First-principles data

harmonic transition-state theory on rev-vdW-DF2 run on reaction Al(CH3)2ClF(a) → Al(CH3)2Cl(a) + F(a) on Al-terminated γ-TiAl(110) (remark: this method missed its lab check on barriers) finished: base-10 logarithm of the forward reaction rate constant in s⁻¹ at 200 °C = 1.3, base-10 logarithm of the forward reaction rate constant in s⁻¹ at 300 °C = 3.4, base-10 logarithm of the forward reaction rate constant in s⁻¹ at 400 °C = 4.9, log10 of the reverse rate constant in s⁻¹ at 300 °C, per site at unit coverages = 7.4
r²SCAN+rVV10 run on bulk Al0.67Sc0.33N in the wurtzite structure, ordered alloy with zigzag chains of the rarer cation, at -1% biaxial strain in its (0001) plane (remark: not checked against measurements) finished: spontaneous polarization normal to (0001) (counted from the layered hexagonal structure) = 113.1 μC/cm²
ωB97X-D3(BJ) run on gaseous NbF5(OH2)⁺, doublet, rearranged, cation of: aquapentafluoroniobium finished: energy of zero-point vibrations = 0.855 eV
RPBE//rev-vdW-DF2 run on HCHO on Al-terminated RuAl(100) (remark: the same calculation in rev-vdW-DF2 missed its lab check) finished: binding energy to the surface (negative if bound) = -1.42 eV, ΔE_f (vs. CH4(g), H2O(g), H2(g)) = 0.95 eV
DFT-PBEsol run on rutile TiO2 supercell (8 formula units) with 2 In and 1 W substituting for Ti atoms, lowest arrangement found, stress-free, space group Imm2, the ideal rutile cell's axes a ≤ b, single domain at 0 K and fixed strain (remark: the same calculation in r2SCAN+rVV10 missed its lab check; a very soft mode makes the permittivity uncertain along one axis; the cell is polar, so this may be a frozen ferroelectric's response; undoped rutile TiO2 comes out much too soft) finished: smallest principal value of the zero-frequency dielectric tensor = 23.6, intermediate principal component of the diagonalized static dielectric tensor = 69.9, largest eigenvalue of the static dielectric tensor = 405
ωB97X-D3(BJ) run on gas-phase reaction MoO2Br2 + SiCl(OSiH3)3 → MoO2BrCl + SiBr(OSiH3)3, second reactant: a molecular model of a chloride; surface modeled: silica finished: bond length r(Mo–Br) (reactant 1, reacting bond) = 2.38 Å, first-reactant Mayer bond order for the Mo–Br bond that undergoes reaction = 1.03, net charge on the Mo atom in reactant 1 by Hirshfeld partitioning = 0.83 e, length of the reacting Si–Cl bond in the second reactant = 2.06 Å, Si-Cl Mayer BO (reacting bond, reactant 2) = 1.12, Hirshfeld atomic charge of Si at the reaction center in reactant 2 = 0.57 e
HSE06 ΔSCF on r²SCAN geometries run on amorphous indium gallium zinc oxide with an atomic ratio of In:Ga:Zn = 5:1:6, Zn atom (neighbours O at 1.97, 1.97, 1.98 and 2.11 Å; nearest metal Zn at 2.79 Å; 2.51 Å from the defect) at an O vacancy (charge +2; the missing O was bonded to 1 In and 3 Zn; nearest metals Zn at 1.8 Å, Zn at 2.4 Å, Zn at 2.5 Å, Zn at 2.9 Å and In at 3.2 Å) (remark: not checked against measurements; a learned potential made the glass; without the cell's charged background, about 0.2 eV higher per unit of positive charge) finished: Zn 2p core-level shift (CLS) from the mean Zn binding energy in the pristine film = 0.02 eV
DFT-r2SCAN run on polar orthorhombic Hf0.5Zr0.5O2 (space group 29) with cation-site Ga at 6.25% and compensating O vacancies on 1.56% of the O sublattice, (111) film at +1% biaxial strain, one quasi-random Hf15Zr15Ga2O63 cell, uniform polarization reversal with oxygen crossing the cation planes, through Pbcm (remark: not checked against measurements) finished: energy barrier to polarisation reversal, ΔE_b = 163.3 meV per formula unit, energy difference between the reversed and initial states at fixed dopant positions = 8.9 meV per formula unit, P_s along c (ΔP/2) = 74.1 μC/cm2
r²SCAN+rVV10 run on fluorinated rutile SnO2(110) (4.7 terminal F/nm², 4.7 bridging F/nm²) after replacement of 0.8 O/nm² with 2 F each, removal of one surface atom as SnF4(g), 1.29 nm² cell (remark: not checked against measurements; a rebuilt layer, which a real surface needn't reach; an upper bound; sensitive to the slab's thickness) finished: ΔE_removal at the most favorable site found, with any ligands drawn from the surface = 6.38 eV
r²SCAN-D4//ωB97X-D3(BJ) run on gas-phase dissociative electron attachment e⁻ + Zn(CH2tBu)Cl → Zn(CH2tBu) + Cl⁻ (remark: not checked against measurements) finished: thermodynamic threshold energy at 0 K = 1.08 eV
HSE06-D3(BJ)//r²SCAN+rVV10 run on a-SiO2 with a Si-CH3 coverage of 4.1 nm⁻², reaction MoOCl4 → MoOCl4* (with its Mo=O added across a bond of the surface's Si, which opens), 1.45 nm² cell (remark: r2SCAN+rVV10 missed its lab check on barriers; an unconfirmed saddle; may include the release of crowding strain; one patch of a glass that a learned potential made; the slab may have a lower form) finished: ΔE‡ (from the adsorbed state) = 1.45 eV, E_TS relative to the separated reactants = 0.62 eV
r²SCAN on r²SCAN+rVV10 geometries run on Mo(110)-(2×1)-O (θ = 1/2, 3-fold hollow sites), intact adsorbed acetic acid, coverage 0.89 per nm² finished: work function Φ of the adsorbate/substrate system = 4.19 eV
DFT-r2SCAN run on one additional O atom incorporated in an amorphous TiSi matrix, in one cell, at the most stable site, with nearby atoms Ti 2.02, Ti 2.03, Ti 2.10, Ti 2.17, Ti 2.23 Å away (remark: a learned potential made the glass) finished: O Bader charge = -1.37 e, approximate partial molar volume of oxygen (per atom) = 3.7 Å³, largest single-atom displacement in the host matrix (species: Si) = 1.46 Å
DFT-PBEsol run on rutile TiO2 with 1 Zn for Ti and 1 O vacancy in 12 formula units, lowest arrangement found, stress-free, space group Pm (remark: not checked against measurements) finished: calculated band gap = 2.09 eV
optB88-vdW//rev-vdW-DF2 run on bond-breaking step RuO2* → RuO* + O* on silicon-precovered ruthenium (0001), 15.7 Si nm⁻², 1.02 nm² cell (remark: the same calculation in rev-vdW-DF2 missed its lab check on clean surfaces' barriers; the layer is metastable; no saddle was found on the path) finished: energy of the highest point on the proposed path relative to the adsorbed reactant = 0.11 eV, proposed-path E_max relative to infinitely separated product adsorbates = 0.52 eV, barrier along the proposed path, relative to the gas-phase reactant = -6.24 eV
rev-vdW-DF2//r²SCAN+rVV10 run on H/Si(110) surface, H-covered everywhere but the reaction site, reaction AsH3(g) → AsH2* + H* (dissociative adsorption; AsH2 goes to the Si atom and H to the Ge atom) at two bonded surface atoms (bare Si and bare Ge), 1.25 nm² cell (remark: not checked against measurements) finished: reactant adsorption energy (negative if bound) = -0.65 eV, ΔE_rxn from the separated reactants to the product = -1.82 eV
PBEsol on r²SCAN geometries run on GaSb (space group F-43m), slip by 1/6[11-2] on (111), in the glide set, with 10×10²⁰ free electrons per cm³ (remark: not checked against measurements) finished: unstable stacking-fault energy, relaxed only along the normal = 1074 mJ/m², generalized stacking fault energy (GSFE) at the end of the slip path, relaxed only normal to the fault plane = 40.0 mJ/m²
r²SCAN+rVV10//rev-vdW-DF2 run on the reaction CFO* → CF* + O* on Ir(211) (remark: the same calculation in rev-vdW-DF2 missed its lab check) finished: energy barrier for the surface reaction from the adsorbed initial state = 1.54 eV
r²SCAN+rVV10 run on polar orthorhombic HfO2 (space group 29) with cation-site Sr at 3.12% and compensating O vacancies on 1.56% of the O sublattice, (001) film at +3% biaxial strain, one quasi-random Hf31SrO63 cell, uniform polarization reversal with the polar and spacer layers swapping roles finished: saddle-point volume per cation site = 34.97 Å³, calculated band gap (at the transition state) = 4.13 eV
DD-PBE0 on HSE06 geometries run on cubic indium oxide, vacancy on the O sublattice, charge +1, spin 1/2, about C1 symmetry, nucleus: In with 5 O at 2.11 to 2.16 Å, 4.06 Å from the atom with the most spin (remark: probably depends on the cell's size; the isotropic part lacks core polarization) finished: A_iso(¹¹⁵In) = 676 MHz, b(¹¹⁵In) (A∥ = a + 2b) = 13.8 MHz
harmonic transition-state theory on RPBE//rev-vdW-DF2 run on the reaction SiCl4* → SiCl3* + Cl* on Si/Ti-terminated C54-TiSi2(131) (axes a < b < c) (remark: the reactant is unbound in this method, so this means little) finished: base-10 logarithm of the forward reaction rate constant in s⁻¹ at 200 °C = 11.2, base-10 logarithm of the forward reaction rate constant in s⁻¹ at 300 °C = 11.6, base-10 logarithm of the forward reaction rate constant in s⁻¹ at 400 °C = 11.8
LAK ΔSCF on r²SCAN geometries run on amorphous phase of InGaZnO4 (3 K/ps quench), Zn atom (neighbours O at 1.93, 1.95 and 2.03 Å; H at 1.65 Å; nearest metal Zn at 2.54 Å; 1.65 Å from the defect) at an O vacancy holding two H (charge 0; as two H on metals; the missing O was bonded to 1 In, 1 Ga and 1 Zn; nearest metals Zn at 2.1 Å, In at 2.1 Å, Zn at 2.7 Å, Ga at 3.0 Å and Ga at 3.1 Å) (remark: not checked against measurements; a learned potential made the glass) finished: Zn 2p core-level shift (CLS) from the mean Zn binding energy in the pristine film = 0.05 eV
LAK on r²SCAN geometries run on amorphous InGaO_x (In/Ga = 3/1), O atom (bonded to 3 In; 3.22 Å from the defect) at interstitial H (charge -1; as a hydroxyl; nearest metals In at 2.4 Å, In at 2.5 Å, In at 2.6 Å, Ga at 2.9 Å and In at 2.9 Å) (remark: such values missed their lab check; a learned potential made the glass; it may ionize in a larger cell; metals trap two of the electrons, and in HSE06 such forms are almost never as stable as charge +1) finished: ¹⁷O QCC (C_Q) = 4.67 MHz
DFT-r2SCAN run on glassy Ga2O3, O atom (bonded to 3 Ga; 3.17 Å from the defect) at an O vacancy (charge +2; the missing O was bonded to 3 Ga; nearest metals Ga at 1.7 Å, Ga at 2.0 Å, Ga at 2.0 Å, Ga at 3.0 Å and Ga at 3.5 Å) (remark: such values missed their lab check; a learned potential made the glass; includes a lasting rearrangement of the glass) finished: ¹⁷O QCC (C_Q) = 4.89 MHz, quadrupole asymmetry parameter η = 0.70
DFT-r2SCAN run on HfO2 in the polar orthorhombic Pca2_1 structure with La replacing 3.12% and Al replacing 3.12% of the cations, charge-balanced by vacancies on 1.56% of the O sites, stress-free, one quasi-random Hf30LaAlO63 cell, uniform polarization reversal with oxygen crossing the cation planes, through Pbcm (remark: not checked against measurements) finished: energy barrier to polarisation reversal, ΔE_b = 164.1 meV per formula unit, energy difference between the reversed and initial states at fixed dopant positions = 1.4 meV per formula unit, P_s along c (ΔP/2) = 69.3 μC/cm2
CCSD(T)//ωB97X-D3(BJ) run on reaction AsH2(NH2)(g) + e⁻ → AsH(NH2)⁺(g) + H⁻(g) + e⁻ (remark: not checked against measurements) finished: thermodynamic threshold energy at 0 K = 9.52 eV
r²SCAN-D4//ωB97X-D3(BJ) run on the gas-phase dissociation WOCl → WO + Cl (remark: not checked against measurements; a ground state's spin is unsure) finished: energy required to break the bond at T = 0 K = 4.97 eV
LC-ωPBE-D3(BJ)/SMD//B3LYP-D4 run on Mo–O bond cleavage in MoO2(OH)-OMoO2OH (MoO3 cluster model) by HO2⁻ in aqueous solution with the anion's O–O bond left intact, 3 further explicit waters, etchant at 1 mol/L, a path on which the metal first binds the new group (remark: this method missed its lab check; includes the metal's uptake of water; the metal may hold too few waters; forms with a further bridge, which can be much lower, were left out) finished: relative Gibbs energy of the pre-reactive complex (25 °C, separated reactants as zero) = -82.1 kJ/mol, ΔG(INT1) at 25 °C relative to separated reactants (scissile bond intact, incoming non-water ligand coordinated to the metal) = -72.2 kJ/mol, ΔG‡(TS2, H transfer) measured from the separated reactants at 25 °C = -57.8 kJ/mol, ΔG(separated reactants → Int2) at 25 °C, with the bond still intact and a new ligand other than water on the metal = -99.6 kJ/mol, Gibbs free energy of the product complex relative to the separated reactants at 25 °C = -73.1 kJ/mol
r²SCAN+rVV10 run on amorphous Si3N4, surface groups: 4.3 NH2/nm² + 4.3 NH/nm², tetrakis(dimethylamido)hafnium adsorbed on a full inhibitor layer of pivalic acid (bound by tBuCOOH + NH2* → C5H9O2* + NH3; 3.4 per nm²), 1.16 nm² cell (remark: one patch of a glass that a learned potential made; the slab has a lower form) finished: minimum Hf(molecule)–H(inhibitor) distance = 3.44 Å, elevation of the precursor's Hf above the highest non-hydrogen atom of the undisturbed layer = 2.9 Å, net molecular charge in the adsorbed state (Bader partitioning) = 0.01 e
scalar-relativistic CCSD(T) run on neutral Pd atom interacting with a neutral Re atom in vacuum, lowest electronic state found, spin-unrestricted (remark: unlike r2SCAN's) finished: N_α − N_β at R = 0.4 Å = 3, N_α − N_β at R = 1.1 Å = 3, N_α − N_β at R = 1.6 Å = 1
transition-state theory on rev-vdW-DF2//r²SCAN+rVV10 (no better than guessing on published processes) run on bare Cu(111) versus amorphous SiO2 with 4.1 OH per nm², initial uptake of (cyclopentadienyl)tris(dimethylamido)hafnium after the inhibitor 1,2,4-triazole (100 Pa; a layer with a one-molecule gap in each cell wherever it stays), precursor at 10 Pa (remark: this method missed its lab check on sticking probabilities; first steps on ideal surfaces, not a film's selectivity; one patch of a glass that a learned potential made; the slab has a lower form; this approach missed its lab check on selectivity; uptake on Cu(111) may be too high) finished: log10 of the uptake rate ratio of Cu(111) to SiO2 at 150 °C = -1.5, log10 of the uptake rate ratio of Cu(111) to SiO2 at 250 °C = -2.5, log10 of the uptake rate ratio of Cu(111) to SiO2 at 350 °C = -3.0
HISS run on corundum (alumina), interstitial Ir atom, net spin 0 μB at charge -1 and 1 μB at charge -2 (remark: the same atoms are lower as another defect) finished: configuration-coordinate difference ΔQ between the q = -1 and q = -2 equilibrium geometries = 9.17 amu^½ Å, largest atomic displacement between the -1 and -2 charge states = 1.23 Å